DFT results

At the HSE06 on r2SCAN+rVV10 geometries level, the monoclinic P21/c phase of HfO₂ with 3.12 cat.% Ca, a compensating O-vacancy site fraction of 1.56% and an uncompensated one of 3.12% (stress-free, one quasi-random Hf31CaO61 cell) (remark: not checked against measurements) shows an energy of the highest filled state with respect to the polar Pca2_1 phase's, with the anions as the alignment reference of 1.14 eV and a ΔEC relative to the polar Pca21 phase (aligned at the anions) of -0.30 eV.
According to HSE06 on r2SCAN+rVV10 geometries, charge-compensated Ca-doped tetragonal Hf₀.₂₅Zr₀.₇₅O₂ (P42/nmc) with Ca on 3.12% of cation sites and vacancies on 1.56% of O sites (stress-free, one quasi-random Zr24Hf7CaO63 cell) (remark: not checked against measurements) has an energy of the highest filled state with respect to the polar Pca2_1 phase's, with the anions as the alignment reference of -0.07 eV and a ΔEC relative to the polar Pca21 phase (aligned at the anions) of 0.44 eV.
At the HSE06 on r2SCAN+rVV10 geometries level, Sc:Hf₀.₂₅Zr₀.₇₅O₂ in the antipolar Pbca phase, 12.5 cation% Sc, with compensating V_O on 3.12% of O sites (stress-free, one quasi-random Zr21Hf7Sc4O62 cell) (remark: not checked against measurements) shows an energy of the highest filled state with respect to the polar Pca2_1 phase's, with the anions as the alignment reference of -0.10 eV and a ΔEC relative to the polar Pca21 phase (aligned at the anions) of -0.08 eV.
According to HSE06 on r2SCAN+rVV10 geometries, antipolar orthorhombic (Pbca) Hf0.5Zr0.5O2 with Al on 6.25% of the cation sites and W on 3.12% of the cation sites (stress-free, one quasi-random Zr15Hf14Al2WO64 cell) (remark: not checked against measurements) has an energy of the highest filled state with respect to the polar Pca2_1 phase's, with the anions as the alignment reference of -0.10 eV and a ΔEC relative to the polar Pca21 phase (aligned at the anions) of -0.04 eV.